Calculated properties

r2SCAN+rVV10 predicts that W-substitutional Si in freestanding ML WSi<sub>2</sub>N<sub>4</sub> has a most stable charge state for E<sub>F</sub> at midgap of -1 e.

hybrid DFT (HSE06) gives B interstitial impurity inside a free-standing trigonal-prismatic (2H) MoSe<sub>2</sub> monolayer a most stable charge state for E<sub>F</sub> at midgap of 0.00 e, a highest stable charge state of 1 e and a lower end of the range of stable charges of -1 e.

rev-vdW-DF2 predicts that freestanding monolayer 2H-MoS<sub>2</sub> with CO at the S site has a most stable charge state for E<sub>F</sub> at midgap of 0.00 e.

r2SCAN+rVV10 predicts that a vacancy of Se beside a vacancy of Se across the layer in free-standing monolayer 2H-WSe2 has a most stable charge state for E<sub>F</sub> at midgap of 0.00 e.

r2SCAN+rVV10 predicts that free-standing hexagonal BN monolayer with one B atom replaced by Na has a most stable charge state for E<sub>F</sub> at midgap of 0.00 e.

dielectric-dependent range-separated hybrid r2SCAN predicts that Nb on W's site beside N on S's site in free-standing monolayer 2H-WS2 has a most stable charge state for E<sub>F</sub> at midgap of -1 e, a highest stable charge state of 0.00 e and a lower end of the range of stable charges of -2 e.

hybrid DFT (HSE06) gives S-site N in free-standing 1T-SnS<sub>2</sub> single layer (remark: a further charge may be stable) a most stable charge state for E<sub>F</sub> at midgap of 0.00 e, a highest stable charge state of 2 e and a lower end of the range of stable charges of -1 e.

rev-vdW-DF2 gives Zr_Mo with an adjacent Te vacancy in freestanding single-layer 2H-MoTe<sub>2</sub> a most stable charge state for E<sub>F</sub> at midgap of -1 e.